First-principles data

[r2SCAN ΔSCF on r2SCAN+rVV10 geometries] bare Co(0001), surface Co atom (bonded to 9 Co, and to 3 C of the adsorbate; level with the adsorbate-free surface's top heavy atom) beside intact adsorbed Mo(C6H6)2, coverage 1.19 per nm² (remark: its lab check passed, but had no case like this; partly dissociated, with a bond stretched by over 18%; about the mean of a spin-split line): Co 2p3/2 binding energy shift relative to the substrate peak = 0.04 eV, ΔBE_initial(Co 2p3/2) vs. substrate peak = -0.01 eV, screening component of the substrate-referenced cobalt 2p3/2 binding-energy shift = 0.05 eV